Calculated properties

SiO2-covered 4H-SiC(11-20), Si atom (bonded to 3 O at 1.62 to 1.65 Å and 1 Si at 2.49 Å; 1.3 Å from the defect's centre; 3.8 Å into the amorphous SiO2 from the interface) at an O vacancy (charge 0; 3.9 Å into the amorphous SiO2 from the interface) in a stack / r2SCAN ΔSCF on HSE06 geometries (remark: atoms' shifts narrowly missed their lab check; one small model of the interface; the frozen core made Si's shifts 12% too large in test molecules) / ΔEB(Si 2p) relative to the same atom in the defect-free system -0.63 eV
SiO2 on GaN(1-100), Si atom (bonded to 2 O at 1.61 to 1.68 Å, 1 N at 1.80 Å and 1 Si at 2.48 Å; 1.4 Å from the defect's centre; 0.8 Å into the amorphous SiO2 from the interface) at an O vacancy (charge 0; 1.4 Å into the amorphous SiO2 from the interface) in a stack / PBEsol ΔSCF on HSE06 geometries (remark: atoms' shifts narrowly missed their lab check; one small model of the interface; the frozen core made Si's shifts 12% too large in test molecules) / ΔEB(Si 2p) relative to the same atom in the defect-free system -0.57 eV / initial-state part of the defect-induced Si 2p BE shift (same atom, with vs. without the defect) -0.01 eV / core-hole screening contribution to the Si 2p shift with respect to the same atom in the absence of the defect -0.56 eV
(110)Si/SiO2 structure, Si atom (bonded to 1 O at 1.66 Å and 3 Si at 2.35 to 2.39 Å; 5.2 Å from the defect's centre; 1.0 Å into the Si from the interface) at interstitial H (charge -1; 1.3 Å into the amorphous SiO2 from the interface) in a stack / HSE06 ΔSCF (remark: atoms' shifts narrowly missed their lab check; one small model of the interface; the frozen core made Si's shifts 12% too large in test molecules) / ΔEB(Si 2p) relative to the same atom in the defect-free system -0.25 eV
4H-SiC (space group P63mc), B on C's site next to Be on Si's site, 4H polytype, charge -1, on the C site with 4 Si at 1.89 Å and the Si site with 4 C at 1.89 to 1.90 Å, atom: Si with 3 C at 1.87 to 1.91 Å and 1 B at 1.92 Å, 1.9 Å from the defect / r2SCAN ΔSCF (remark: such values missed their lab check; the frozen core may make Si's shifts 10 to 20% too large) / silicon 2p core-electron binding energy minus its value at the same site in the defect-free lattice -0.96 eV / Si 2p XPS chemical shift vs. the mean of all silicon sites in the defect-free crystal -0.98 eV / Si 2p BE shift due to initial-state effects, relative to the same lattice site in the pristine bulk -0.89 eV / final-state relaxation contribution to the Si 2p BE shift from the perfect-lattice value at the same site -0.07 eV
Si3N4 on the polar faces of GaN, Si atom (bonded to 2 N at 1.64 to 1.66 Å and 1 Si at 2.26 Å; 1.7 Å from the defect's centre; 4.6 Å into the amorphous Si3N4 from the interface at the Ga face (0001) of GaN) at an N vacancy (charge +1; 5.1 Å into the amorphous Si3N4 from the interface at the Ga face (0001) of GaN) in a stack / PBEsol ΔSCF on HSE06 geometries (remark: atoms' shifts narrowly missed their lab check; one small model of the interface; includes a wider rearrangement of the stack; atoms move off their sites; a lower structure may be missing; the frozen core made Si's shifts 12% too large in test molecules) / ΔEB(Si 2p) relative to the same atom in the defect-free system -0.13 eV / initial-state part of the defect-induced Si 2p BE shift (same atom, with vs. without the defect) 0.42 eV / core-hole screening contribution to the Si 2p shift with respect to the same atom in the absence of the defect -0.55 eV
Si(001) with a SiO2 interlayer under HfO2 (model 2), Si atom (bonded to 1 F at 1.59 Å, 1 O at 1.63 Å and 2 Si at 2.32 to 2.33 Å; bonded to the added F; 0.6 Å into the Si from the Si/SiO2 interface at the channel's lower face) at a Si dangling bond (backed by two Si and one O) with added F (charge 0; at the Si/SiO2 interface at the channel's lower face) in a stack / PBEsol ΔSCF on HSE06 geometries (remark: atoms' shifts narrowly missed their lab check; one small model of the interface; the frozen core made Si's shifts 12% too large in test molecules) / Si 2p core-level shift relative to the mean binding energy inside defect-free Si 1.61 eV / initial-state part of ΔEB(Si 2p) w.r.t. the mean EB of interior sites in the Si with the defect absent 0.86 eV / ΔBE(Si 2p), final-state term, w.r.t. mean line inside defect-free Si 0.75 eV
orthorhombic Hf0.5Zr0.5O2(100) on amorphous SiO2, Si atom (bonded to 3 O at 1.61 to 1.62 Å and 1 Si at 2.33 Å; 1.2 Å from the defect's centre; 5.7 Å into the amorphous SiO2 from the interface) at an O vacancy (charge 0; 5.8 Å into the amorphous SiO2 from the interface) in a stack / HSE06 ΔSCF (remark: atoms' shifts narrowly missed their lab check; one small model of the interface; the alloy is an ordered stand-in; the frozen core made Si's shifts 12% too large in test molecules) / Si 2p binding energy shift relative to the average inside the defect-free amorphous SiO2 -0.83 eV
SiO2 on the Si3N4 substrate, Si atom (bonded to 3 N at 1.70 to 1.74 Å and 1 Br at 2.20 Å; bonded to the added Br; 2.0 Å into the amorphous Si3N4 from the interface) at a Si dangling bond (backed by three N) with added Br (charge 0; 2.6 Å into the amorphous Si3N4 from the interface) in a stack / HSE06 ΔSCF (remark: atoms' shifts narrowly missed their lab check; one small model of the interface; the frozen core made Si's shifts 12% too large in test molecules) / Si 2p binding energy shift relative to the average inside the defect-free amorphous Si3N4 0.47 eV
SiO2 on the (110) surface of Si0.75Ge0.25 constrained in plane to the silicon lattice, Si atom (bonded to 3 Si at 2.35 to 2.37 Å; 0.0 Å from the defect's centre; 0.6 Å into the Si0.75Ge0.25 from the interface) at a Si dangling bond (backed by three Si, a centre of the Pb family) (charge -1; 0.6 Å into the Si0.75Ge0.25 from the interface) in a stack / r2SCAN ΔSCF on HSE06 geometries (remark: atoms' shifts narrowly missed their lab check; one small model of the interface; the frozen core made Si's shifts 12% too large in test molecules) / Si 2p BE shift (reference: mean line position inside defect-free Si0.75Ge0.25) -1.49 eV
amorphous SiO2 film on amorphous InGaZnO4, Si atom (bonded to 4 O at 1.58 to 1.63 Å; 3.0 Å from the defect's centre; 2.9 Å into the amorphous SiO2 from the interface) at an O vacancy with added F (charge +1; 5.7 Å into the amorphous SiO2 from the interface) in a stack / r2SCAN ΔSCF on HSE06 geometries (remark: atoms' shifts narrowly missed their lab check; one small model of the interface; the frozen core made Si's shifts 12% too large in test molecules) / ΔEB(Si 2p) relative to the same atom in the defect-free system 0.25 eV
Si3N4 on polar Al0.25Ga0.75N surfaces, Si atom (bonded to 3 N at 1.71 to 1.79 Å and 1 Se at 2.27 Å; bonded to the added Se; 2.1 Å into the amorphous Si3N4 from the interface at the metal face (0001) of Al0.25Ga0.75N) at an N dangling bond (backed by two Si and one Al) with Se in place of the N (charge 0; 1.4 Å into the amorphous Si3N4 from the interface at the metal face (0001) of Al0.25Ga0.75N) in a stack / PBEsol ΔSCF on HSE06 geometries (remark: atoms' shifts narrowly missed their lab check; one small model of the interface; the frozen core made Si's shifts 12% too large in test molecules) / ΔEB(Si 2p) relative to the same atom in the defect-free system -0.37 eV / initial-state part of the defect-induced Si 2p BE shift (same atom, with vs. without the defect) -0.12 eV / core-hole screening contribution to the Si 2p shift with respect to the same atom in the absence of the defect -0.25 eV
(001)Si/Si4O5N2 structure, Si atom (bonded to 1 O at 1.62 Å, 2 N at 1.70 to 1.78 Å and 1 Cl at 2.07 Å; bonded to the added Cl; 4.1 Å into the amorphous Si4O5N2 from the interface) at a Si dangling bond (backed by two N and one O) with added Cl (charge 0; 4.2 Å into the amorphous Si4O5N2 from the interface) in a stack / HSE06 ΔSCF (remark: atoms' shifts narrowly missed their lab check; one small model of the interface; the frozen core made Si's shifts 12% too large in test molecules; includes this model's interface dipole) / Si 2p core-level shift relative to the mean binding energy inside defect-free Si 3.77 eV
(001)Si/Si3N4 structure, Si atom (bonded to 1 N at 1.78 Å and 3 Si at 2.36 to 2.55 Å; 2.5 Å from the defect's centre; 1.5 Å into the Si from the interface) at a Si vacancy (charge -1; spin moment 1 μB; 3.8 Å into the Si from the interface) in a stack / HSE06 ΔSCF (remark: atoms' shifts narrowly missed their lab check; one small model of the interface; the mean of any spin-split line; atoms move off their sites; the frozen core made Si's shifts 12% too large in test molecules) / ΔEB(Si 2p) relative to the same atom in the defect-free system 0.53 eV